Simulation summary

Within DFT (r2SCAN), the (101) face of GdPd2Ga intermetallic [No. 62] is found to have an adsorption energy of H by r2SCAN of -0.61 eV, an adsorption energy of CO by r2SCAN of -1.459 eV and an adsorption energy of H less that of CO by r2SCAN of 0.85 eV.
Within DFT (r2SCAN), the (10-2) face of palladium selenide Pd5Se4 [No. 14] is found to have an adsorption energy of H by r2SCAN of -0.02 eV, an adsorption energy of S by r2SCAN of -0.25 eV and an adsorption energy of H less that of S by r2SCAN of 0.23 eV.
Within DFT (r2SCAN), the (111) surface of Ir7In [Fm-3m] is found to have an adsorption energy of H by r2SCAN of -0.58 eV, an adsorption energy of O by r2SCAN of 0.31 eV and an adsorption energy of H less that of O by r2SCAN of -0.89 eV.
Pd4GeSb(001) [No. 62] (slab: large) was studied in DFT (r2SCAN), where its adsorption energy of H by r2SCAN equals -0.42 eV, its adsorption energy of S by r2SCAN equals -1.253 eV and its adsorption energy of H less that of S by r2SCAN equals 0.83 eV.
The (10-17) surface of Hf2Ta2C3 [R-3m] (slab: large) was studied in DFT (r2SCAN), where its adsorption energy of H by r2SCAN equals -1.433 eV.
Within DFT (r2SCAN), V4GaGeC2(10-10) [No. 187] (slab: large) is found to have an adsorption energy of H by r2SCAN of -0.39 eV, an adsorption energy of N by r2SCAN of -1.11 eV and an adsorption energy of H less that of N by r2SCAN of 0.72 eV.
Within DFT (r2SCAN), the (001) surface of Co3Pd5 [P4/mmm] is found to have an adsorption energy of H by r2SCAN of -0.56 eV, an adsorption energy of S by r2SCAN of -2.49 eV and an adsorption energy of H less that of S by r2SCAN of 1.93 eV.
Within DFT (r2SCAN), the (101) face of hafnium iron silicide HfFeSi [No. 62] is found to have an adsorption energy of H by r2SCAN of -1.204 eV.
Within DFT (r2SCAN), the (100) surface of Ca2RuO4 [P21/c] is found to have an adsorption energy of H by r2SCAN of -0.509 eV, an adsorption energy of CO by r2SCAN of -0.96 eV and an adsorption energy of H less that of CO by r2SCAN of 0.45 eV.
The (100) face of iron rhodium boride FeRh6B3 [No. 8] was studied in DFT (r2SCAN), where its adsorption energy of H by r2SCAN equals -0.63 eV, its adsorption energy of CH3 by r2SCAN equals 0.19 eV and its adsorption energy of H less that of CH3 by r2SCAN equals -0.82 eV.
The (100) surface of Ca2TcN3 [C2/c] was studied in DFT (r2SCAN), where its adsorption energy of H by r2SCAN equals -0.56 eV, its adsorption energy of S by r2SCAN equals -2.11 eV and its adsorption energy of H less that of S by r2SCAN equals 1.55 eV.
Within DFT (r2SCAN), the (121) face of RuIr4 intermetallic [No. 87] is found to have an adsorption energy of H by r2SCAN of -0.578 eV.
Within DFT (r2SCAN), the (10-10) face of CeCo3Ga2 intermetallic [No. 189] is found to have an adsorption energy of H by r2SCAN of -0.57 eV.
The (112) surface of ZrAl2Si [I-4m2] was studied in DFT (r2SCAN), where its adsorption energy of H by r2SCAN equals -0.605 eV, its adsorption energy of CO by r2SCAN equals -1.42 eV and its adsorption energy of H less that of CO by r2SCAN equals 0.82 eV.
Within DFT (r2SCAN), the (001) face of Ce2MgNi2 intermetallic [No. 127] is found to have an adsorption energy of H by r2SCAN of -0.67 eV.
Within DFT (r2SCAN), the (001) face of yttrium iridium oxide Y6Ir2O [No. 14] is found to have an adsorption energy of H by r2SCAN of -1.188 eV, an adsorption energy of CO by r2SCAN of -2.74 eV and an adsorption energy of H less that of CO by r2SCAN of 1.55 eV.